Calculated properties

At the r2SCAN on HSE06 geometries level, Lu replacing Hf complexed with Lu replacing Hf (Lu_{Hf}–Lu_{Hf}) in monoclinic hafnia (space group P21/c) (charge -1, spin 1/2, about C1 symmetry, nucleus: O with 2 Hf at 2.01 to 2.03 Å and 1 Lu at 2.25 Å, 2.79 Å from the atom with the most spin) (remark: this charge is never the stable one; in a test radical the isotropic part was over 25% off the all-electron value) shows an isotropic ¹⁷O hyperfine coupling a of -5.10 MHz and an axial ¹⁷O hyperfine coupling b (A∥ = a + 2b) of -6.41 MHz.